Relaxed structures from a DFT study of these cases:
- an As vacancy with added H near the interface of Al2O3 on As-terminated In0.5Ga0.5As(001)
- an As vacancy near the interface of Al2O3 on As-terminated In0.5Ga0.5As(001)

They can include metastable forms and reference structures, such as a clean host or a free molecule. Learned potentials proposed many of the starting structures, and made any amorphous part.

A periodic cell (Al58As55Ga24H5In24O81, charge +4), relaxed in r2SCAN:
247
Lattice="11.849 0 0 0 11.7451 0 -0.5169 -0.4714 31.2563" pbc="T T T"
As 0.846 0.704 0.245
As 8.014 2.119 0.209
As 4.18 4.763 0.259
As 8.117 7.834 0.267
H 5.291 5.792 0.403
As 10.684 4.955 0.484
As 0.729 6.606 0.608
As 9.623 9.782 0.628
As 3.422 9.366 0.677
In 11.817 2.806 1.542
In 5.779 8.806 1.557
Ga 2.627 11.509 1.612
In 5.762 2.97 1.686
Ga 8.552 0.074 1.752
Ga 9.008 6.034 1.896
In 11.699 8.718 1.923
Ga 2.67 5.781 1.959
As 4.105 1.36 2.992
As 10.102 1.464 3.11
As 7.407 4.475 3.107
As 4.218 7.268 3.209
As 7.264 10.245 3.196
As 1.435 4.158 3.29
As 1.411 10.21 3.349
As 10.138 7.384 3.535
In 5.661 -0.011 4.61
Ga 8.711 2.904 4.563
In 11.594 -0.036 4.667
Ga 2.868 2.787 4.658
In 11.735 5.708 4.735
In 5.743 5.778 4.682
Ga 2.831 8.708 4.683
Ga 8.65 8.842 4.764
As 1.434 1.381 6.119
As 7.331 1.432 6.052
As 4.179 4.278 6.147
As 10.04 4.312 6.141
As 1.464 7.247 6.145
As 4.148 10.232 6.139
As 7.298 7.302 6.152
As 10.042 10.27 6.195
Ga 2.772 -0.071 7.577
Ga 8.671 0 7.567
In 5.786 2.851 7.594
In 11.692 2.87 7.565
Ga 2.812 5.781 7.561
Ga 8.693 5.836 7.557
In 11.677 8.733 7.553
In 5.737 8.778 7.617
As 10.061 1.425 9.036
As 1.426 4.363 9.048
As 4.14 7.259 9.045
As 10.055 7.294 9.044
As 1.415 10.212 9.043
As 4.152 1.399 9.053
As 7.343 4.373 9.052
As 7.353 10.261 9.069
In 5.743 -0.05 10.519
In 11.648 -0.064 10.459
Ga 2.806 2.901 10.46
Ga 8.727 2.915 10.455
In 5.725 5.813 10.508
In 11.636 5.807 10.476
Ga 2.78 8.734 10.455
Ga 8.714 8.781 10.5
As 1.395 1.457 11.9
As 1.363 7.316 11.937
As 4.178 10.149 11.944
As 7.349 1.49 11.951
As 4.141 4.333 12.023
As 10.083 4.31 11.985
As 7.324 7.3 11.957
As 10.103 10.243 12.009
Ga 2.787 -0.045 13.195
Ga 8.719 0.033 13.349
Ga 8.685 5.801 13.328
Ga 2.714 5.852 13.336
In -0.143 2.873 13.447
In 5.814 2.924 13.495
In 5.768 8.734 13.488
In -0.153 8.766 13.484
As 4.139 1.264 14.771
As 9.986 7.23 14.832
As 7.425 10.329 14.828
As 4.03 7.244 14.866
As 1.56 10.356 14.858
As 10.086 1.468 14.991
As 1.341 4.451 14.958
As 7.359 4.501 14.993
Ga 3.109 3.105 15.894
In 11.375 11.28 16.16
In 5.671 -0.188 16.337
Ga 8.753 8.819 16.26
Ga 2.924 8.889 16.323
Ga 8.661 2.963 16.388
In 5.59 5.871 16.431
In 11.53 5.909 16.451
As 0.809 8.041 17.516
As 4.65 3.667 17.617
As 6.635 8.024 17.551
H 8.435 0.356 17.712
As 7.319 1.392 17.704
As 10.684 9.506 17.919
As 4.763 9.636 17.924
As 10.034 4.528 18.172
H 0.237 1.736 18.75
H 1.085 7.752 18.977
Al 3.101 3.985 19.338
O 0.09 1.957 19.687
O 1.502 4.686 19.733
Al -0.144 4.012 19.832
O 6.907 5.796 19.803
O 9.62 11.354 19.816
Al 6.95 7.745 19.944
Al 8.659 5.566 19.96
Al 7.418 1.688 20.12
O 2.866 2.36 20.175
O 9.075 2.31 20.343
O 6.955 9.505 20.278
O 4.452 0.244 20.438
Al 10.323 1.031 20.364
O 8.801 7.348 20.389
O 3.867 5.061 20.601
Al 8.312 10.587 20.613
Al 5.6 10.716 20.628
O 6.071 2.698 20.738
Al 1.556 1.323 20.847
Al 4.486 1.875 20.802
O 7.1 0.109 20.889
Al 5.527 5.64 20.886
O 0.909 -0.226 21.12
Al 2.197 5.778 21.099
O 5.494 7.401 21.122
O 2.669 7.467 21.423
O 11.273 3.835 21.546
O 8.854 4.745 21.549
O 0.414 6.354 21.565
Al 9.78 8.088 21.686
O 11.454 8.787 21.869
Al 9.467 3.039 22.024
Al 4.194 8.229 22.044
O 9.069 9.713 21.966
O 10.543 1.27 22.061
O 4.751 9.946 22.059
Al 0.512 10.333 22.302
O 1.41 2.165 22.409
O 6.324 5.001 22.374
Al 1.095 7.839 22.35
O 4.32 2.637 22.489
Al 6.217 3.197 22.505
O 1.971 4.745 22.601
O 7.871 2.408 22.689
Al 0.159 5.032 22.672
Al 8.011 5.614 22.844
Al 2.725 3.232 22.958
O 9.116 7.044 23.021
O 1.856 9.433 22.976
Al -0.225 1.997 23.183
Al 9.598 10.344 23.497
Al 4.78 10.915 23.619
O 5.921 0.703 23.736
O 10.314 3.062 23.748
O 4.042 7.676 23.743
O 11.273 10.804 23.708
Al 7.558 1.302 24.032
O 8.472 -0.213 24.095
O 1.19 7.352 24.059
O 3.568 0.495 24.226
O 6.051 3.171 24.31
O 8.35 4.724 24.354
O -0.382 5.232 24.362
O 6.084 9.927 24.426
Al 4.706 1.862 24.524
O 6.946 6.716 24.519
Al 2.512 8.603 24.558
O 0.485 1.367 24.658
O 2.974 3.184 24.739
O 8.928 9.159 24.672
Al 8.657 7.403 24.75
Al 5.213 7.063 24.894
O 3.734 9.927 24.867
Al 9.993 4.34 24.997
Al 6.631 4.742 25.07
Al 7.632 10.281 25.081
Al -0.03 -0.207 25.246
O 4.911 5.358 25.274
Al 0.712 6.274 25.368
Al 1.61 2.283 25.654
Al 3.051 -0.367 25.766
O 7.914 1.64 25.784
O 1.347 10.682 25.844
Al 3.466 4.569 25.928
O 2.287 5.797 26.006
O 9.59 6.736 26.012
Al 5.26 9.738 26.057
O 4.94 1.984 26.31
O 2.187 8.369 26.305
O 10.511 0.244 26.369
O 5.2 8.001 26.379
O 0.801 3.458 26.53
O 9.829 3.486 26.526
O 2.521 1.14 26.564
Al 9.507 1.722 26.652
Al 6.576 2.387 26.735
O 6.813 4.156 26.717
O 7.045 10.06 26.678
O 4.442 11.033 26.933
O 0.207 6.804 26.966
O 11.089 9.284 27.19
Al 1.09 9.5 27.31
Al 10.426 7.583 27.365
O 3.443 3.794 27.537
Al 2.045 6.929 27.561
Al 3.543 1.988 27.75
Al 10.691 10.898 27.88
Al 5.139 7.572 28.131
Al 1.054 3.591 28.235
O 8.605 8.347 28.244
Al 6.738 4.869 28.343
O 3.777 6.467 28.27
Al 7.772 9.897 28.289
O 0.521 11.112 28.328
O 9.401 1.904 28.416
O 6.933 1.974 28.371
Al 9.675 3.694 28.4
O 6.574 6.606 28.476
O 9.08 11.103 28.539
O 1.748 8.447 28.661
Al 4.801 11.133 28.723
O 1.912 2.106 28.821
O 8.428 4.891 28.818
O 1.621 5.279 28.795
O 4.679 9.121 28.846
O 11.309 4.046 28.887
O 10.341 6.704 28.943
O 4.555 1.261 29.004
Al 3.595 4.86 29.059
O 6.623 11.061 29.055
Al 8.01 0.745 29.185
O 5.432 4.053 29.193
Al 8.467 6.808 29.188
O 3.001 11.024 29.238
Al 1.558 0.395 29.425
Al -0.142 5.692 29.529
Al 3.012 9.265 29.625
Al 5.775 2.337 29.718
H 9.554 9.514 30.458

A periodic cell (Al58As55Ga24H5In24O81, charge +2), relaxed in r2SCAN:
247
Lattice="11.849 0 0 0 11.7451 0 -0.5169 -0.4714 31.2563" pbc="T T T"
As 7.978 2.102 0.203
As 4.161 4.749 0.238
As 0.88 0.706 0.257
As 8.112 7.801 0.272
H 5.273 5.771 0.421
As 10.632 4.89 0.486
As 0.667 6.548 0.597
As 9.61 9.751 0.641
As 3.441 9.352 0.652
In 11.8 2.775 1.578
In 5.775 8.765 1.578
Ga 2.631 11.472 1.632
In 5.738 2.942 1.698
Ga 8.537 0.036 1.77
Ga 2.639 5.746 1.948
Ga 8.989 5.988 1.915
In 11.678 8.666 1.939
As 4.097 1.321 3.02
As 10.084 1.421 3.133
As 7.382 4.437 3.131
As 4.195 7.222 3.215
As 7.255 10.206 3.222
As 1.423 4.129 3.313
As 1.401 10.161 3.354
As 10.12 7.338 3.558
Ga 8.689 2.86 4.598
In 5.653 -0.054 4.652
Ga 2.847 2.741 4.693
In 5.715 5.736 4.715
Ga 2.814 8.658 4.709
In 11.587 11.658 4.694
In 11.719 5.669 4.777
Ga 8.639 8.795 4.804
As 7.322 1.385 6.094
As 1.421 1.325 6.159
As 4.164 4.221 6.18
As 10.026 4.26 6.172
As 1.454 7.199 6.184
As 7.282 7.252 6.185
As 4.137 10.174 6.164
As 10.042 10.22 6.226
Ga 8.675 -0.051 7.616
In 11.668 2.811 7.619
Ga 2.793 5.714 7.611
Ga 8.677 5.78 7.608
In 11.671 8.684 7.615
Ga 2.766 11.603 7.631
In 5.762 2.792 7.652
In 5.718 8.721 7.668
As 4.145 1.316 9.108
As 10.052 1.367 9.099
As 1.41 4.293 9.094
As 7.324 4.315 9.097
As 4.131 7.182 9.083
As 10.051 7.233 9.087
As 1.416 10.144 9.108
As 7.353 10.201 9.094
In 11.671 -0.101 10.541
Ga 2.767 2.8 10.526
Ga 8.698 2.858 10.529
In 11.637 5.754 10.548
Ga 2.774 8.63 10.531
In 5.777 -0.11 10.587
In 5.702 5.74 10.582
Ga 8.714 8.732 10.553
As 1.387 1.396 12.016
As 7.345 1.438 12.045
As 4.118 4.228 12.05
As 10.062 4.263 12.031
As 1.367 7.217 12.033
As 7.323 7.236 12
As 4.218 10.047 11.96
As 10.097 10.196 12.042
Ga 2.848 -0.164 13.246
Ga 8.787 0.023 13.447
Ga 2.655 5.646 13.437
Ga 8.672 5.753 13.411
In -0.18 8.718 13.538
In -0.212 2.844 13.566
In 5.724 2.821 13.595
In 5.782 8.648 13.569
As 1.539 10.268 14.814
As 4.067 1.205 14.854
As 4.045 7.058 14.87
As 9.988 7.186 14.899
As 7.475 10.281 14.854
As 7.374 4.347 15.037
As 10.138 1.351 15.136
As 1.366 4.269 15.109
Ga 2.897 8.763 16.193
In 5.708 -0.219 16.307
Ga 2.314 2.223 16.335
Ga 8.964 8.94 16.302
In 0.258 0.099 16.515
Ga 8.719 2.877 16.505
In 5.645 5.723 16.451
In 11.548 5.816 16.472
As 0.832 8.009 17.471
As 6.673 7.981 17.473
As 4.286 3.43 17.572
As 4.707 9.498 17.748
H 8.307 0.318 17.926
As 7.265 1.416 17.889
As 10.889 9.684 17.887
As 10.005 4.51 18.233
H 1.205 7.747 18.918
H 4.325 11.384 19.036
Al 2.985 3.957 19.427
Al 4.697 1.986 19.548
O 9.607 -0.256 19.676
O 4.699 0.182 19.772
O 1.396 4.601 19.841
O 6.85 5.891 19.821
O 0.091 1.943 19.935
Al -0.195 3.74 19.873
Al 8.622 5.691 19.932
Al 6.913 7.816 19.876
O 2.988 2.28 20.21
O 6.971 9.587 20.172
Al 10.456 1.016 20.403
O 8.776 7.464 20.357
Al 7.502 1.781 20.502
O 9.224 2.322 20.502
Al 8.37 10.647 20.476
O 3.797 5.154 20.553
O 5.922 2.657 20.674
Al 5.736 10.76 20.69
Al 1.562 1.373 20.828
Al 5.441 5.765 20.88
O 7.137 0.114 21.014
Al 2.119 5.81 21.081
O 5.433 7.538 21.096
O 1.249 -0.265 21.186
O 2.616 7.497 21.405
O 11.144 3.858 21.631
O 8.739 4.925 21.554
O 0.359 6.396 21.585
Al 9.821 8.216 21.639
O -0.329 8.874 21.837
O 9.141 9.857 21.841
Al 9.352 3.312 22.008
Al 4.095 8.34 22.01
O 4.681 10.114 21.984
O 10.599 0.696 22.173
Al 0.637 10.375 22.336
O 1.327 2.204 22.428
O 7.71 2.466 22.42
Al 5.99 3.266 22.411
O 6.217 5.07 22.36
Al 1.068 7.856 22.369
O 1.934 4.787 22.594
Al 0.14 5.049 22.654
O 4.302 2.823 22.805
Al 7.909 5.819 22.88
Al 2.646 3.257 22.99
O 9.177 7.155 22.963
O 1.947 9.395 22.999
Al -0.319 1.87 23.129
Al 9.724 10.805 23.213
Al 4.76 10.99 23.614
O 5.88 0.742 23.7
O 10.125 2.891 23.67
O 4.062 7.719 23.707
O 11.404 10.716 23.791
O 8.467 0.04 23.954
Al 7.46 1.523 23.979
O 1.159 7.346 24.081
O 3.527 0.527 24.225
O 6.261 3.106 24.294
O 8.355 4.764 24.295
O 7.013 6.842 24.322
O 6.117 9.997 24.326
Al 4.663 1.919 24.426
O 11.436 5.135 24.358
O 9.007 9.416 24.459
Al 8.752 7.683 24.628
Al 2.542 8.597 24.57
O 0.394 1.396 24.682
O 2.801 3.271 24.793
Al 5.286 7.095 24.799
Al 9.956 4.228 24.902
O 3.767 9.955 24.862
Al 7.695 10.461 24.902
Al 6.671 4.695 25.039
O 4.966 5.371 25.206
Al -0.015 -0.218 25.285
Al 0.677 6.237 25.363
Al 1.525 2.317 25.673
Al 3.07 -0.327 25.766
O 7.887 1.647 25.794
Al 3.471 4.6 25.889
O 9.564 6.99 25.949
O 1.386 10.715 25.897
O 2.281 5.821 25.997
Al 5.347 9.793 25.977
O 4.896 2.088 26.235
O 5.29 8.037 26.302
O 2.216 8.396 26.317
O 10.508 0.254 26.392
O 9.802 3.485 26.479
O 7.138 10.17 26.539
O 2.494 1.179 26.562
Al 9.48 1.715 26.641
O 0.714 3.458 26.594
Al 6.545 2.402 26.712
O 6.818 4.174 26.703
O 4.505 11.081 26.883
O 0.194 6.817 26.954
O 11.121 9.333 27.227
Al 10.429 7.659 27.335
Al 1.118 9.541 27.328
O 3.44 3.852 27.522
Al 2.05 6.957 27.533
Al 3.523 2.05 27.712
Al 10.705 10.942 27.909
Al 5.159 7.607 28.058
O 3.793 6.505 28.227
O 8.565 8.416 28.25
Al 7.781 9.973 28.185
Al 1.035 3.627 28.27
Al 6.744 4.894 28.322
O 9.387 1.944 28.405
O 6.913 2.019 28.358
Al 9.671 3.726 28.362
O 6.578 6.632 28.442
O 0.532 11.162 28.356
O 9.088 11.148 28.554
O 1.757 8.467 28.666
Al 4.807 11.173 28.666
O 1.918 2.155 28.842
O 8.437 4.933 28.78
O 1.619 5.329 28.788
O 4.693 9.147 28.789
O 11.285 4.112 28.895
O 10.323 6.773 28.914
O 4.543 1.305 28.95
Al 3.606 4.905 29.036
O 6.621 11.104 28.973
Al 7.996 0.784 29.168
O 5.433 4.098 29.183
Al 8.445 6.863 29.155
O 3.023 11.045 29.21
Al 1.586 0.433 29.433
Al -0.145 5.77 29.482
Al 3.047 9.283 29.605
Al 5.753 2.372 29.703
H 9.534 9.495 30.471

A periodic cell (Al58As55Ga24H5In24O81, charge +2), relaxed in r2SCAN:
247
Lattice="11.849 0 0 0 11.7451 0 -0.5169 -0.4714 31.2563" pbc="T T T"
As 7.945 2.141 0.167
As 4.152 4.764 0.226
As 0.861 0.717 0.269
As 8.102 7.82 0.271
H 5.268 5.789 0.363
As 10.682 4.961 0.487
As 0.719 6.618 0.606
As 3.438 9.366 0.644
As 9.61 9.773 0.626
In 11.817 2.815 1.567
In 5.777 8.795 1.575
Ga 2.638 11.494 1.625
In 5.744 2.97 1.69
Ga 8.54 0.073 1.75
Ga 9 6.023 1.909
Ga 2.667 5.779 1.958
In 11.682 8.713 1.951
As 4.112 1.343 3.014
As 10.095 1.457 3.114
As 7.401 4.462 3.121
As 4.222 7.252 3.221
As 7.271 10.235 3.211
As 1.444 4.157 3.309
As 1.421 10.194 3.361
As 10.136 7.363 3.557
Ga 8.708 2.887 4.597
In 5.677 -0.024 4.65
In 11.606 -0.044 4.688
Ga 2.869 2.766 4.69
In 5.748 5.766 4.717
Ga 2.837 8.687 4.715
In 11.744 5.698 4.779
Ga 8.66 8.825 4.803
As 7.351 1.41 6.096
As 1.447 1.353 6.159
As 4.195 4.245 6.174
As 10.053 4.282 6.171
As 1.483 7.223 6.187
As 7.314 7.278 6.189
As 4.167 10.199 6.167
As 10.071 10.249 6.219
Ga 2.797 -0.115 7.634
Ga 8.71 -0.028 7.62
In 11.7 2.84 7.626
Ga 2.829 5.737 7.614
Ga 8.712 5.804 7.613
In 11.703 8.716 7.617
In 5.794 2.82 7.655
In 5.751 8.746 7.676
As 4.184 1.339 9.11
As 10.093 1.386 9.105
As 1.451 4.314 9.099
As 7.361 4.338 9.103
As 4.17 7.201 9.089
As 10.091 7.256 9.088
As 1.453 10.168 9.114
As 7.395 10.22 9.098
Ga 2.812 2.822 10.536
Ga 8.738 2.877 10.534
Ga 2.818 8.656 10.538
In -0.135 -0.079 10.558
In 5.818 -0.089 10.59
In -0.167 5.782 10.551
In 5.744 5.763 10.597
Ga 8.757 8.749 10.563
As 1.448 1.408 12.03
As 7.39 1.451 12.048
As 10.112 4.282 12.027
As 1.414 7.243 12.039
As 7.368 7.257 12.014
As 4.272 10.062 11.968
As 4.164 4.247 12.065
As 10.142 10.21 12.055
Ga 2.913 -0.152 13.27
Ga 2.709 5.683 13.45
Ga 8.722 5.765 13.414
Ga 8.825 0.03 13.461
In 5.77 2.824 13.604
In -0.157 2.865 13.562
In -0.122 8.743 13.556
In 5.837 8.675 13.593
As 1.617 10.272 14.838
As 4.144 1.2 14.89
As 4.102 7.085 14.893
As 10.037 7.205 14.901
As 7.504 10.318 14.894
As 7.424 4.353 15.032
As 10.204 1.357 15.121
As 1.422 4.287 15.106
Ga 2.403 2.263 16.341
Ga 2.994 8.796 16.254
Ga 9 8.948 16.307
In 5.752 -0.209 16.422
In 0.341 0.13 16.508
Ga 8.769 2.867 16.472
In 5.686 5.707 16.459
In -0.245 5.834 16.462
As 0.893 8.025 17.472
As 6.728 7.967 17.46
As 4.377 3.442 17.589
H 8.449 0.317 17.924
As 7.392 1.403 17.924
As 4.797 9.509 17.855
As 10.952 9.697 17.876
As 10.04 4.491 18.206
H 1.233 7.744 18.927
Al 3.032 4.05 19.383
Al 4.703 1.946 19.616
O 0.175 1.927 19.847
Al -0.144 3.745 19.823
O 1.415 4.67 19.797
O 6.863 5.864 19.794
O 9.648 11.34 19.831
O 4.599 0.268 19.906
Al 8.63 5.659 19.867
Al 6.916 7.814 19.858
O 3.017 2.429 20.213
O 6.941 9.571 20.194
Al 10.566 0.925 20.328
O 8.778 7.422 20.34
Al 7.528 1.729 20.506
O 3.795 5.24 20.541
Al 5.622 10.794 20.54
O 9.324 2.161 20.602
Al 8.315 10.61 20.601
O 5.996 2.705 20.659
Al 1.657 1.459 20.755
Al 5.471 5.735 20.856
H 2.442 10.959 20.925
O 7.11 0.093 21.033
Al 2.109 5.898 21.046
O 5.467 7.498 21.107
O 1.603 11.424 21.067
O 2.575 7.604 21.394
O 8.783 4.866 21.487
O 11.206 3.835 21.599
O 0.321 6.467 21.557
Al 9.769 8.157 21.626
O 11.414 8.956 21.764
O 4.618 10.089 21.945
O 11.249 0.49 21.965
Al 9.396 3.273 21.993
Al 4.139 8.314 21.981
O 9.003 9.733 21.978
O 6.255 5.043 22.341
Al 0.996 7.982 22.316
Al 0.369 10.559 22.31
O 1.436 2.207 22.376
O 7.75 2.422 22.439
Al 6.033 3.236 22.402
O 1.936 4.843 22.543
Al 0.147 5.089 22.602
O 4.331 2.846 22.795
Al 7.935 5.723 22.808
Al 2.689 3.327 22.939
Al -0.192 1.854 23.044
O 9.091 7.122 22.991
O 1.711 9.558 23.007
Al 9.51 10.382 23.507
O 10.192 2.775 23.598
Al 4.706 10.976 23.568
O 5.862 0.711 23.702
O 3.992 7.728 23.679
O 11.184 10.642 23.886
O 8.4 -0.106 24.016
Al 7.455 1.447 23.97
O 1.085 7.391 24.02
O 3.5 0.535 24.188
O 8.399 4.703 24.226
O 6.274 3.092 24.291
O 11.422 5.119 24.301
Al 4.656 1.911 24.397
O 6.926 6.673 24.429
O 5.992 9.95 24.352
Al 2.408 8.665 24.528
O 0.414 1.329 24.611
O 2.737 3.29 24.74
Al 8.611 7.49 24.71
O 8.773 9.243 24.664
Al 5.156 7.039 24.8
O 3.654 9.963 24.825
Al 9.984 4.148 24.854
Al 6.651 4.732 24.989
Al 7.511 10.416 25.017
O 4.878 5.313 25.169
Al -0.099 -0.222 25.29
Al 0.639 6.262 25.309
Al 1.487 2.315 25.614
Al 2.99 -0.309 25.724
O 7.846 1.603 25.777
Al 3.397 4.581 25.866
O 1.31 10.723 25.891
O 2.228 5.828 25.957
O 9.501 6.866 26.005
Al 5.172 9.748 25.988
O 4.842 2.105 26.203
O 5.161 7.99 26.288
O 2.125 8.399 26.28
O 10.46 0.255 26.409
O 9.76 3.441 26.437
O 2.439 1.192 26.522
O 0.641 3.434 26.535
Al 9.417 1.688 26.648
O 6.945 10.126 26.621
Al 6.5 2.427 26.65
O 6.799 4.196 26.658
O 0.144 6.811 26.906
O 4.385 11.077 26.871
O 11.047 9.311 27.212
Al 10.396 7.615 27.333
Al 1.05 9.54 27.316
O 3.346 3.841 27.499
Al 1.978 6.954 27.506
Al 3.456 2.045 27.689
Al 10.626 10.912 27.912
Al 5.085 7.585 28.052
Al 0.969 3.614 28.216
O 3.713 6.494 28.215
Al 7.674 9.952 28.234
O 6.842 2.011 28.301
Al 9.607 3.722 28.323
Al 6.69 4.896 28.286
O 8.496 8.412 28.266
O 9.313 1.945 28.4
O 6.514 6.629 28.433
O 0.453 11.136 28.362
O 8.993 11.144 28.52
O 1.702 8.462 28.642
Al 4.731 11.18 28.653
O 1.841 2.137 28.804
O 8.38 4.926 28.767
O 1.544 5.305 28.771
O 4.629 9.14 28.754
O 4.475 1.307 28.929
O 11.221 4.086 28.855
O 10.284 6.756 28.92
Al 3.522 4.895 29.017
O 6.536 11.114 29.013
Al 7.916 0.789 29.147
O 5.368 4.092 29.126
Al 8.4 6.854 29.157
O 2.954 11.039 29.202
Al 1.517 0.424 29.42
Al -0.221 5.717 29.529
Al 2.988 9.276 29.588
Al 5.697 2.376 29.66
H 9.551 9.492 30.457

A periodic cell (Al58As55Ga24H5In24O81, charge +2), relaxed in r2SCAN:
247
Lattice="11.849 0 0 0 11.7451 0 -0.5169 -0.4714 31.2563" pbc="T T T"
As 7.961 2.094 0.204
As 4.158 4.753 0.233
As 0.885 0.717 0.254
As 8.115 7.81 0.267
H 5.27 5.777 0.403
As 10.644 4.908 0.482
As 0.679 6.565 0.589
As 3.445 9.364 0.648
As 9.612 9.761 0.639
In 11.807 2.789 1.572
In 5.78 8.776 1.573
Ga 2.638 11.486 1.628
In 5.739 2.959 1.699
Ga 8.536 0.046 1.771
Ga 2.646 5.759 1.947
Ga 8.997 6.005 1.911
In 11.686 8.683 1.935
As 4.103 1.337 3.023
As 10.089 1.436 3.13
As 7.39 4.454 3.131
As 4.202 7.239 3.216
As 7.257 10.217 3.224
As 1.427 4.144 3.313
As 1.409 10.178 3.354
As 10.128 7.354 3.555
Ga 8.699 2.879 4.599
In 11.597 -0.065 4.694
In 5.662 -0.036 4.653
Ga 2.855 2.761 4.694
In 5.726 5.757 4.716
Ga 2.824 8.678 4.712
In 11.728 5.689 4.778
Ga 8.649 8.813 4.804
As 7.331 1.405 6.097
As 1.429 1.347 6.164
As 4.173 4.243 6.182
As 10.036 4.281 6.177
As 1.463 7.219 6.188
As 7.293 7.273 6.19
As 4.146 10.197 6.171
As 10.051 10.242 6.227
Ga 2.777 -0.114 7.638
Ga 8.687 -0.027 7.619
In 11.681 2.838 7.628
Ga 2.804 5.738 7.617
Ga 8.69 5.804 7.615
In 11.682 8.709 7.618
In 5.772 2.815 7.653
In 5.732 8.746 7.675
As 4.155 1.351 9.119
As 10.063 1.392 9.106
As 1.421 4.321 9.107
As 7.335 4.337 9.101
As 4.143 7.208 9.089
As 10.064 7.26 9.096
As 1.426 10.17 9.113
As 7.367 10.229 9.104
In -0.165 -0.074 10.547
Ga 2.782 2.837 10.547
Ga 8.712 2.886 10.537
Ga 2.785 8.659 10.537
In 5.788 -0.079 10.593
In 5.716 5.764 10.586
In 11.651 5.787 10.561
Ga 8.732 8.764 10.566
As 1.402 1.42 12.025
As 10.072 4.295 12.042
As 1.378 7.256 12.048
As 7.336 7.262 12.002
As 4.228 10.077 11.966
As 7.355 1.47 12.053
As 4.13 4.277 12.079
As 10.12 10.227 12.062
Ga 2.86 -0.14 13.262
Ga 8.687 5.793 13.423
Ga 8.793 0.053 13.455
Ga 2.671 5.709 13.472
In -0.189 2.88 13.566
In 5.741 2.856 13.605
In 5.789 8.668 13.565
In -0.152 8.757 13.571
As 7.498 10.278 14.845
As 4.086 1.232 14.859
As 4.049 7.141 14.923
As 10.009 7.217 14.918
As 1.577 10.299 14.863
As 7.371 4.405 15.048
As 10.161 1.385 15.138
As 1.386 4.301 15.118
In 5.713 -0.237 16.268
Ga 2.321 2.238 16.335
Ga 2.929 8.831 16.315
Ga 8.974 8.957 16.331
In 0.271 0.135 16.534
Ga 8.805 2.988 16.468
In 5.637 5.775 16.481
In -0.268 5.854 16.486
As 6.698 8.009 17.498
As 0.842 8.05 17.52
As 4.214 3.555 17.571
As 7.284 1.462 17.718
As 4.806 9.599 17.883
As 10.896 9.726 17.912
H 8.25 0.423 18.227
As 10.026 4.538 18.237
H 1.176 7.772 18.972
Al 5.385 2.104 19.112
Al 3.03 3.766 19.578
O 9.525 -0.267 19.687
O 4.728 0.516 19.779
O 1.434 4.543 19.832
O 6.845 5.879 19.82
O 0.008 1.916 19.94
Al -0.174 3.726 19.864
Al 8.61 5.682 19.942
Al 6.905 7.806 19.895
H 3.865 0.83 20.137
O 6.935 9.569 20.187
Al 10.408 0.979 20.424
O 2.84 2.205 20.38
O 8.765 7.453 20.373
Al 5.584 10.769 20.435
O 9.21 2.315 20.524
Al 8.298 10.628 20.51
O 6.092 2.826 20.619
O 3.824 5.074 20.606
Al 7.541 1.778 20.733
O 7.054 0.11 20.928
Al 1.426 1.339 20.884
Al 5.445 5.741 20.89
Al 2.142 5.762 21.06
O 5.425 7.516 21.085
O 1.117 -0.306 21.192
O 2.624 7.465 21.374
O 11.129 3.877 21.601
O 8.723 4.916 21.564
O 0.385 6.354 21.566
Al 9.795 8.208 21.659
O -0.353 8.824 21.857
O 9.118 9.852 21.856
O 4.626 10.145 21.877
Al 9.389 3.334 22.015
Al 4.09 8.345 21.97
O 10.516 0.669 22.207
Al 1.075 7.814 22.344
Al 5.99 3.296 22.415
O 6.223 5.089 22.393
Al 0.594 10.319 22.361
O 1.226 2.155 22.499
O 7.724 2.437 22.474
O 1.942 4.723 22.57
Al 0.162 5.013 22.645
O 4.326 2.792 22.775
Al 2.642 3.168 22.914
Al 7.907 5.814 22.896
O 9.163 7.146 22.978
O 1.935 9.363 22.977
Al -0.38 1.801 23.2
Al 9.701 10.807 23.223
Al 4.755 10.982 23.542
O 5.873 0.726 23.729
O 10.123 2.897 23.675
O 4.065 7.718 23.674
O 11.379 10.696 23.811
O 8.441 0.029 23.972
Al 7.436 1.514 24.032
O 1.175 7.312 24.06
O 3.506 0.519 24.181
O 6.254 3.104 24.3
O 8.357 4.753 24.305
O 11.439 5.122 24.346
O 7.012 6.828 24.348
O 6.094 9.963 24.277
Al 4.642 1.912 24.415
Al 2.544 8.572 24.546
O 8.99 9.401 24.47
Al 8.741 7.67 24.644
O 0.338 1.361 24.746
O 2.818 3.227 24.749
Al 5.273 7.082 24.779
O 3.751 9.95 24.818
Al 9.96 4.231 24.916
Al 7.66 10.434 24.881
Al 6.667 4.697 25.043
O 4.958 5.359 25.191
Al -0.044 -0.261 25.322
Al 0.689 6.21 25.345
Al 1.522 2.305 25.648
Al 3.058 -0.337 25.728
O 7.877 1.644 25.82
Al 3.466 4.569 25.855
Al 5.314 9.781 25.935
O 1.381 10.695 25.896
O 2.292 5.804 25.981
O 9.565 6.96 25.95
O 4.888 2.073 26.229
O 5.265 8.028 26.281
O 2.218 8.38 26.298
O 10.472 0.218 26.413
O 2.488 1.166 26.537
O 9.805 3.466 26.486
O 7.101 10.156 26.516
O 0.734 3.473 26.56
Al 9.471 1.698 26.66
Al 6.528 2.402 26.723
O 6.806 4.172 26.707
O 0.202 6.797 26.936
O 4.481 11.063 26.856
O 11.12 9.314 27.218
Al 10.447 7.634 27.319
Al 1.121 9.524 27.319
O 3.436 3.839 27.502
Al 2.056 6.942 27.514
Al 3.513 2.037 27.689
Al 10.684 10.91 27.924
Al 5.151 7.602 28.039
Al 1.033 3.623 28.243
O 3.79 6.497 28.219
O 8.545 8.416 28.24
Al 7.753 9.968 28.163
Al 6.735 4.89 28.326
O 9.374 1.936 28.42
O 6.901 2.021 28.368
Al 9.662 3.718 28.368
O 6.57 6.628 28.435
O 0.514 11.145 28.356
O 9.065 11.133 28.561
Al 4.789 11.161 28.639
O 1.758 8.451 28.652
O 1.903 2.143 28.814
O 8.43 4.93 28.781
O 1.618 5.317 28.777
O 4.685 9.139 28.776
O 4.527 1.295 28.935
O 11.284 4.104 28.879
O 10.322 6.767 28.903
Al 3.599 4.894 29.017
O 6.6 11.104 28.953
Al 8.439 6.865 29.142
Al 7.975 0.773 29.17
O 5.419 4.092 29.18
O 3.008 11.033 29.19
Al 1.575 0.425 29.416
Al -0.147 5.759 29.477
Al 3.042 9.273 29.594
Al 5.728 2.362 29.702
H 9.531 9.505 30.468
